Simulation summary

Compound; Symmetry; System; Theory; Remark; Result
gaseous WCl2; -; name: tungsten dichloride; ωB97M-V//ωB97X-D3(BJ); "the singlet is spin-contaminated, so the true gap may differ much; a ground state's spin is unsure"; singlet–quintet electronic energy gap, E(singlet) − E(quintet) 0.38 eV
MgO; Fm-3m; recoiling O atom, bonded to 6 Mg, 184-atom cell at 0 K, kicked about 3° off [100], 3° from pointing at a bonded neighbour, on a line that passes 0.1 Å from the Mg atom 2.1 Å ahead, one trajectory after a recoil of 106 eV; r2SCAN molecular dynamics; -; PE at 312.77 fs, referenced to the perfect lattice 25.09 eV
CoO(acac)* → CoO* + acac* on Co(0001); -; acac: acetylacetonate; harmonic transition-state theory on rev-vdW-DF2; "this method missed its lab check on barriers; the saddle has no imaginary mode on a rigid slab"; "200 °C forward rate constant, log10(k/s⁻¹) 3.7; 300 °C forward rate constant, log10(k/s⁻¹) 5.0; 400 °C forward rate constant, log10(k/s⁻¹) 6.0; 300 °C reverse rate constant per site at unit coverages, log10(k/s⁻¹) 9.5"
α-Al2O3; -; Pt substitutional on Al (PtAl), charge -3, atom: Al with 6 O at 1.77 to 2.24 Å, 3.0 Å from the defect; HSE06 ΔSCF on r2SCAN geometries; such values missed their lab check, which had only other elements; Al 2p XPS chemical shift relative to the defect-free host -1.42 eV
C6H5C2H5 adlayer on Mo(321); -; 1.67 nm² cell, PhEt: ethylbenzene; r2SCAN+rVV10//rev-vdW-DF2; not checked against measurements; "mean adsorption energy per adsorbate at 0.6 per nm² (negative values mean binding) -2.97 eV; mean adsorption energy per adsorbate at 1.2 per nm² (negative values mean binding) -2.99 eV; mean adsorption energy per adsorbate at 1.8 per nm² (negative values mean binding) -2.96 eV; mean adsorption energy per adsorbate at 2.4 per nm² (negative values mean binding) -2.59 eV"
the gas-phase reaction CH3CH(CH3)NH2 → CH3CHNH2 + CH3; -; -; a collision-limit estimate on r2SCAN-D4//PBE0-D3(BJ) with Lindemann falloff; not checked against measurements; log₁₀ kub (s⁻¹), upper bound at T = 300 °C and p(N2) = 100 Pa -8.6
second transition state of Si-O bond breaking during aqueous etching of SiO2 with HF (modeled by the Si(OH)3-OSiH3 cluster); -; "no further explicit waters, etchant at 1 mol/L, associative path; at this point: Si-O breaks and H transfer"; ωB97M-V/SMD//B3LYP-D4; -; "WBI of the Si–O bond to the leaving group 0.40; central Si atomic charge (IAO) 1.96 e; IAO atomic charge on the departing O atom -0.96 e"
amorphous mixed oxide of indium, gallium and zinc in the atomic proportions 1:1:2; -; "O atom (neighbours Ga at 1.88 Å (which has 4 O), Zn at 1.96 Å (4 O), In at 2.16 Å (4 O), Zn at 2.28 Å (4 O); 2.61 Å from the defect) at an O vacancy holding one H (charge +1; as H on metal; the missing O was bonded to 1 In, 1 Ga and 1 Zn; nearest metals Ga at 1.6 Å, In at 2.1 Å, Zn at 2.4 Å, Zn at 3.2 Å and Zn at 3.3 Å)"; HSE06 ΔSCF on r2SCAN geometries; "not checked against measurements; a learned potential made the glass; without the cell's charged background, about 0.2 eV higher per unit of positive charge"; O 1s core-level shift (CLS) from the mean O binding energy in the pristine film 0.81 eV
dissociation of surface-bound cyclo[CH(SiI3)CHCHCHCH] into cyclo[CH(SiI2)CHCHCHCH]* and I* on NbSi2(10-12) terminated by Si; -; -; r2SCAN+rVV10//rev-vdW-DF2; "the same calculation in rev-vdW-DF2 missed its lab check; the surface itself rearranges; the barrier may be too low, as DFT didn't follow the whole path"; "forward activation barrier from the adsorbed reactant 0.75 eV; TS energy vs. gas-phase reactant -0.98 eV"
the gas-phase dissociative electron attachment e⁻ + WCl4Br → WCl3Br⁻ + Cl; -; -; B2GP-PLYP-D3(BJ)//ωB97X-D3(BJ); not checked against measurements; thermodynamic threshold energy at 0 K 0.75 eV
amorphous InGaZnO4; -; "O atom (bonded to 2 In and 2 Zn; 2.61 Å from the defect) at an O vacancy holding one H (charge +1; as H on metal; the missing O was bonded to 1 In and 2 Ga; nearest metals Ga at 1.9 Å, Ga at 2.1 Å, In at 2.3 Å, Zn at 2.8 Å and Zn at 3.1 Å)"; HSE06 on r2SCAN geometries; "such values missed their lab check; a learned potential made the glass; includes a lasting rearrangement of the glass"; nuclear quadrupole coupling constant C_Q of ¹⁷O -2.06 MHz
reaction C6H6* → cyclo[CCHCHCHCHCH]* + H* on Mo/N-terminated β-Mo2N(001); -; -; harmonic transition-state theory on r2SCAN+rVV10//rev-vdW-DF2; the same calculation in rev-vdW-DF2 missed its lab check on barriers; "200 °C forward rate constant, log10(k/s⁻¹) 0.7; 300 °C forward rate constant, log10(k/s⁻¹) 2.8; 400 °C forward rate constant, log10(k/s⁻¹) 4.4; 300 °C reverse rate constant per site at unit coverages, log10(k/s⁻¹) 6.4; base-10 logarithm of the reactive sticking coefficient at 300 °C 0.0"